Simulation summary

amorphous indium gallium zinc oxide with an atomic ratio of In:Ga:Zn = 1:4:1, O atom (bonded to 1 In, 1 Ga and 1 Zn; 3.51 Å from the defect) at an O vacancy (charge +2; the missing O was bonded to 2 Ga and 1 Zn; nearest metals Ga at 2.0 Å, Ga at 2.3 Å, Ga at 2.6 Å, Zn at 2.7 Å and In at 3.4 Å); LAK on r²SCAN geometries (remark: such values missed their lab check; a learned potential made the glass; includes a lasting rearrangement of the glass); quadrupole coupling C_Q of ¹⁷O: -3.23 MHz
an O vacancy with added H near the interface of Al2O3 on In-terminated InP(001), 0.1 Å into the amorphous Al2O3 from interface 1, the upper cation-terminated (001) face of InP against Al2O3; HISS (remark: one site in one model; includes a wider rearrangement of the stack; the same calculation in HSE06 missed its lab check); transition level above valence band of InP (+1/0): 1.64 eV